the reactant complex of the gas-phase protolysis TiBr4 + (CH3)2NNH2 → Ti(CH3N(CH3)NH)Br3 + HBr, singlet | ωB97X-D3(BJ) | H-Br distance (bond that the reaction forms): 2.75 Å | H-Br Mayer bond order (bond that the reaction forms): 0.00